Calculated properties

| formula | space group | case | method | remark | result |
|---|---|---|---|---|---|
| triclinic CuMnO<sub>2</sub> | #2 | (001) biaxial strain, ε = +2% | HSEsol | - | calculated band gap E<sub>g</sub> 1.94 eV |
| orthorhombic Zn<sub>2</sub>Hg<sub>2</sub>SSe<sub>2</sub>Te | #38 | - | B1WC | doubtful: the run may have ended in a false, metastable or unconverged electronic or spin state | photon energy at which the absorption coefficient reaches 10 μm⁻¹ 2.027 eV; R at 589 nm 30.34 %; index of refraction n for 589 nm light 3.348; extinction coefficient at 589 nm 0.565; index of refraction n for 193 nm light 1.985; extinction coefficient at 193 nm 1.732 |
| hexagonal RhCo<sub>7</sub> | #187 | (11-20) biaxial strain, ε = -2.4% | DFT-PBEsol | - | electronic density of states near the Fermi level (within about 0.2 eV) 1.022 states/eV per atom; electron spin polarization in an energy window around E<sub>F</sub> -25.04 %; maximum atom-resolved spin moment 1.722 μB; strain energy per atom 17.12 meV per atom; mean in-plane stress σ<sub>∥</sub> (positive = tensile) -10.37 GPa |
| rhombohedral Pb<sub>2</sub>Si<sub>7</sub>C | #160 | - | revTPSS | doubtful: it includes the strain energy of another functional's geometry | formation energy from the elements 0.42 eV/atom |
| cubic Pd<sub>3</sub>Mg<sub>7</sub> | #229 | - | PET-OMat-S (machine-learned potential) | - | softest optical mode frequency at q = 0 (negative if unstable) -57.41 1/cm |
| tetragonal Ba<sub>2</sub>HfGeO<sub>6</sub> | #123 | - | DFT-PBEsol | - | formation energy from the elements -2.92 eV/atom |
| Ta2CrRu | P4/mmm | - | hybrid DFT (HSE06) | - | calculated band gap E<sub>g</sub> 0.00 eV |
| triclinic Sr<sub>2</sub>Pb<sub>4</sub>O<sub>4</sub>BrCl<sub>3</sub> | #1 | (001) biaxial strain, ε = -2% | hybrid DFT (HSE06) | - | calculated smallest valence-to-conduction band gap at the same k-point 3.321 eV |
| AuVO2 | R-3m | at 15 GPa | SG4 | - | calculated band gap E<sub>g</sub> 0.00 eV |
| Sc2Rh4ZnGe | R-3m | - | DFT (r2SCAN) | - | formation energy from the elements -0.93 eV/atom |
| Mn2SnGe | I4mm | +1% biaxial strain in the (001) plane | r²SCAN+SOC | - | electronic density of states near the Fermi level (within about 0.2 eV) 0.678 states/eV per atom; average v<sub>F</sub> 1.302 10⁵ m/s; strain energy per atom 2.475 meV per atom; mean in-plane stress σ<sub>∥</sub> (positive = tensile) 2.562 GPa |
| rhombohedral Co<sub>2</sub>Ag<sub>2</sub>Cu<sub>3</sub> | #160 | - | EAM (force field) | - | softest optical mode frequency at q = 0 (negative if unstable) 38.27 1/cm |
| triclinic C<sub>6</sub>H<sub>8</sub>F<sub>4</sub>Hg<sub>2</sub>N<sub>2</sub> | #2 | - | HSE06+D3(BJ) | - | compression modulus 27 GPa |
| SrPb3Ti4O12 | Amm2 | - | rSCAN | doubtful: it includes the strain energy of another functional's geometry | formation energy from the elements -2.82 eV/atom |
| WB4 | Immm | - | DFT (r2SCAN) | - | longest B bond length in the first coordination shell 1.940 Å |
| cubic CrIn | #227 | - | DFT (LDA) | - | electronic density of states near the Fermi level (within about 0.2 eV) 0.726 states/eV per atom; average v<sub>F</sub> 3.834 10⁵ m/s; maximum atom-resolved spin moment 3.118 μB |